Computed values

Within ωB97M-V/SMD//B3LYP-D4, the cleavage of the Ge–Ge bond in GeH(GeH$_{3}$)$_{2}$-GeH$_{3}$ (Ge cluster model) by HF in aqueous solution (3 extra explicit H2O, [etchant] = 1 M, direct route, no adduct) (remark: this method missed its lab check; ωB97M-V's barriers for Ge and SiGe are far above those from measured etch rates) is found to have a Gibbs energy barrier at 25 °C (largest rise from the reactants or any minimum reached first) of 164.5 kJ/mol, a log10 of the Eyring rate per bond in s⁻¹ (25 °C, 1 mol/L of etchant) of -16.0 and a log10 of the second-order Eyring rate constant per bond in L mol⁻¹ s⁻¹ (25 °C, dilute limit) of -16.0. Ta-O bond breaking by HF(aq) plus H$_{3}$O⁺(aq) in Ta$_{2}$O$_{5}$ modeled as a TaO(OH)$_{2}$-OTaO(OH)$_{2}$ cluster (etchant conc. 1 M, its parts pre-associated, 3 added explicit waters, alternate to the lowest path located, metal takes up the entering group first) was studied in ωB97M-V/C-PCM//B3LYP-D4 (remark: this method missed its lab check; the metal has fewer neighbors than in many solids, so may react far more easily than its film; the metal may hold too few waters; ωB97M-V's barriers on metals are below measured ones; forms with a further bridge, which can be much lower, were left out), where its Gibbs energy barrier at 25 °C (largest rise from the reactants or any minimum reached first) equals 96.5 kJ/mol. the reaction of the HF$_{2}$⁻ anion with GeH$_{2}$(OH)–SiH$_{3}$ (model compound for SiGe) that cleaves the Ge–Si linkage in water (3 extra explicit H2O, [etchant] = 1 M, associative alternative to the lowest pathway found) was studied in ωB97M-V/C-PCM//B3LYP-D4 (remark: this method missed its lab check; ωB97M-V's barriers for Ge and SiGe are far above those from measured etch rates), where its Gibbs energy barrier at 25 °C (largest rise from the reactants or any minimum reached first) equals 144.6 kJ/mol. Within PBE0-D3(BJ)/SMD//B3LYP-D4, the aqueous cleavage of the Si-O bond of SiH2(SiH3)-OH (a cluster model of silicon) by HF with H3O⁺ (explicit solvation by 3 extra waters, 1 molar etchant in preassociated form, associative channel) (remark: this method missed its lab check) is found to have a Gibbs energy barrier at 25 °C (largest rise from the reactants or any minimum reached first) of 46.8 kJ/mol and a log10 of the Eyring rate per bond in s⁻¹ (25 °C, 1 mol/L of preassociated etchant) of 4.6.